DFT results

As2BaCuRu(100) surface (I-4m2, tetragonal), 8.3 Å film
functional: DFT-PBE
mean distance to the nearest neighbour: 2.573 Å
distance between the film's outermost nuclei: 6.800 Å
shortest distance between two atoms: 2.341 Å

Heusler Co2MnTi(110) surface, 6.2 Å film
functional: DFT-PBE
remark: doubtful
mean distance to the nearest neighbour: 2.462 Å
distance between the film's outermost nuclei: 4.243 Å
shortest distance between two atoms: 2.401 Å

FeNbO4(010) surface (Cmmm, orthorhombic), 10.1 Å film
functional: DFT-PBEsol
remark: not the ground state
mean distance to the nearest neighbour: 1.958 Å
distance between the film's outermost nuclei: 9.209 Å
shortest distance between two atoms: 1.915 Å

α-quartz GeO2(0001) surface, 5.7 Å film
functional: DFT-r2SCAN
mean distance to the nearest neighbour: 1.695 Å
distance between the film's outermost nuclei: 4.840 Å
shortest distance between two atoms: 1.630 Å

Au3CuSn4(100) surface (C2/m, monoclinic), 10.8 Å film
functional: DFT-PBEsol
mean distance to the nearest neighbour: 2.640 Å
distance between the film's outermost nuclei: 10.17 Å
shortest distance between two atoms: 2.560 Å

Pt2Mo-type Ni2V(010) surface, 7.0 Å film
functional: DFT-PBEsol
mean distance to the nearest neighbour: 2.448 Å
distance between the film's outermost nuclei: 5.265 Å
shortest distance between two atoms: 2.424 Å

AsIn3NSb(11-20) surface (P3m1, trigonal), 8.3 Å film
functional: DFT-PBE
mean distance to the nearest neighbour: 2.447 Å
distance between the film's outermost nuclei: 7.669 Å
shortest distance between two atoms: 2.114 Å

N2ScY(110) surface (P4/mmm, tetragonal), 14.1 Å film
functional: DFT-PBEsol
mean distance to the nearest neighbour: 2.251 Å
distance between the film's outermost nuclei: 11.82 Å
shortest distance between two atoms: 2.121 Å